Computed values

We ran r²SCAN on Tc₂MoWNb₂Ti (Pnma, No. 62) and found that its cell volume per atom is 15.9 Å³ per atom.
We ran r²SCAN+rVV10 on In2TeSe (R3m) and found that its cell volume per atom is 32.6 Å³ per atom.
We ran HSEsol on Nb₃Pb₂AgO₁₀ (Cm, No. 8) and found that its calculated SOC-corrected band gap is 1.57 eV and its mass density is 7.33 g/cm^3.
When VSbO4 (C2/c) is calculated with r²SCAN+D4, the mass density is 5.07 g/cm^3 and the signed distance to the hull of all other phases (positive above) is 82 meV atom⁻¹. As measured, VSbO4 (P42/mnm) has a density of 5980 kg/m³.
We ran r²SCAN+rVV10 on Cu₂BaSiTe₂Se₂ (P3₁21, No. 152) and found that its signed distance to the hull of all other phases (positive above) is 74 meV atom⁻¹.
When RbBa3BiZn2Ge3O14 (P21) is calculated with r²SCAN, the G-modulus is 29 GPa and the Young's modulus E is 76 GPa.
When VRuO₂F₆ (C2, No. 5) is calculated with r²SCAN+rVV10, the largest atom-resolved magnetic moment is 1.19 μ_B, the μ_0M is 0.00 T and the ferromagnetic stabilization energy relative to the lowest competing magnetic order is -192 meV per magnetic atom.
We ran r²SCAN on Hf3GaC2 (P63/mmc) and found that its G-modulus is 125 GPa and its Young's modulus E is 301 GPa.
When LiTi5N6 (C2/m) is calculated with r²SCAN, the mass density is 4.92 g/cm^3, the signed distance to the hull of all other phases (positive above) is -19 meV atom⁻¹, the E_coh is 6.31 eV atom⁻¹ and the DOS at E_F is 0.32 per eV per atom.
We ran r²SCAN on the Cd₇Mg₁₆Bi₂Te₂₃ (111̄) surface (P1, No. 1) and found that its surface energy γ is 0.43 J m-2.
We ran r²SCAN on HoRb₃O₃ (C2/m, No. 12) (remark: 4f moments left out) and found that its net spin moment is 0.00 Bohr magnetons per atom.
When Al₈MoW₃ (C222, No. 21) is calculated with r²SCAN, the current spin polarization (I_maj − I_min)/(I_maj + I_min) is 0.00 %, the minimum plasma frequency over all directions is 3.22 eV, the maximum plasma frequency over all directions is 3.55 eV, the resistivity–mean free path product is 18.2 10⁻¹⁶ Ω m², the resistivity times electron mean free path along the axis where the product is smallest is 17.0 10⁻¹⁶ Ω m² and the resistivity × electron MFP, worst axis is 20.1 10⁻¹⁶ Ω m².
We ran r²SCAN on Fe5Co9NiSi5 (Imm2) and found that its cell volume per atom is 11.0 Å³ per atom.
We ran the study of a defect in DD-RSH-CAM (with r²SCAN's lattice and size correction) on As replacing Se in antifluorite K₂Se and found that its DD-RSH-CAM donor ionization energy is 2.75 eV, its DD-RSH-CAM acceptor transition level of the defect relative to the valence band maximum is 3.24 eV and its deepest defect level from the nearest band edge (DD-RSH-CAM) is 1.68 eV.
We ran r²SCAN on oxygen dissolved at low concentration in Tc₃C₂ (R3̄m, No. 166) and found that its ΔH_sol(O on C site) is -1.42 eV, its C-site substitutional solution enthalpy of O at solute saturation is 1.01 eV and its volume change per O atom substituting for C is 0.8 Å^3.
When BeZn₃Te₄ (P3m1, No. 156) is calculated with r²SCAN+rVV10, the cell volume per atom is 26.7 Å³ per atom.
We ran r²SCAN, against HSE06's band edges on an O vacancy in Zr₃HfSr₂Ba₂O₁₂ (Pm, No. 6) and found that its thermal ionisation energy of the V_O donor to the conduction band is 0.64 eV.
When CrSCl (Pmmn, No. 59) is calculated with r²SCAN+rVV10, the K_0 is 37 GPa.
When the PbWNbTi (001) surface (I4/mmm, No. 139) (slab: large) is calculated with r²SCAN, the E_ad of H using r²SCAN is 0.74 eV.
We ran r²SCAN on ThTe₂ (Pnma, No. 62) and found that its G-modulus is 23 GPa and its Young's modulus E is 62 GPa.
We ran r²SCAN on Ti₄GdC₂O₄ (P2/m, No. 10) and found that its formation energy per atom is -2.43 eV atom⁻¹.
We ran HSE on corundum-type Ga₂O₃ and found that its calculated electronic band gap is 4.62 eV. As measured, Ga2O3 (R-3c) has a band gap of 5.1 eV (α, corundum).
When Cu₃IrMg₂ (P6₃/mmc, No. 194) is calculated with r²SCAN, the cell volume per atom is 14.5 Å³ per atom.
When Pt₄Ni₃Mn (I4/mmm, No. 139) is calculated with r²SCAN, the formation energy per atom is -0.29 eV atom⁻¹.